PBE gives RbScFeN2 (P-4m2) (remark: not the ground state) a volume of 19.4 Å³/atom.
PBE+D3(BJ) predicts that ZnCd3Se4 (I-42m) (remark: doubtful) has a mean electronic relative permittivity of 9.678.
PBE gives L10 TiGa (P4/mmm) a volume of 15.8 Å³/atom.
r2SCAN gives NbW7 (Cmmm) a density of states within about 0.2 eV of the Fermi level of 0.373 states/eV per atom.